Simulation summary

* Hf₇P₃ (space group No. 186): r2SCAN+SOC DOS within ~0.4 eV of EF 0.740 states/eV per atom
* In₂Co (space group No. 70), external pressure of 7.5 GPa: DFT-PBEsol DOS within ~0.4 eV of EF 0.882 states/eV per atom
* Al₂TiLa₃O₉ (space group No. 164): OFR2 DOS within ~0.4 eV of EF 0.303 states/eV per atom, degree of spin polarisation around EF 63.11 %, maximum local spin moment 0.650 μB
* Mn2Co3Pt4Ni3 (space group P2/m), +4.5% biaxial strain in the (001) plane, other dimensions held: DFT-PBEsol DOS within ~0.4 eV of EF 1.275 states/eV per atom, degree of spin polarisation around EF -41.73 %, maximum local spin moment 3.525 μB, strain energy per atom 61.25 meV atom⁻¹, mean in-plane stress σ∥ (positive = tensile) 16.47 GPa
* Fe2Pt3Ni7 (space group C2/m): SOGGA DOS within ~0.4 eV of EF 1.118 states/eV per atom, degree of spin polarisation around EF -47.79 %, maximum local spin moment 2.981 μB
* Al₄NiTi (space group No. 22): DFT-HSE06 DOS within ~0.4 eV of EF 0.496 states/eV per atom
* Pt₃O₈ (space group No. 148), (0001) in-plane biaxial strain of +2%: DFT-PBEsol DOS within ~0.4 eV of EF 0.672 states/eV per atom, strain energy per atom 5.923 meV atom⁻¹, mean in-plane stress σ∥ (positive = tensile) 4.557 GPa
* In3S4 (space group Fd-3m), -2% biaxial strain in the (001) plane: AM05 DOS within ~0.4 eV of EF 0.332 states/eV per atom